Calculated properties

| formula | symmetry | case | functional | remark | emission width at 300 K (hole capture at charge -1) [eV] |
|---|---|---|---|---|---|
| YBiO3 | R3c | Fe on Y's site | r2SCAN with HSE06 band edges | further charges may be stable | 0.70 |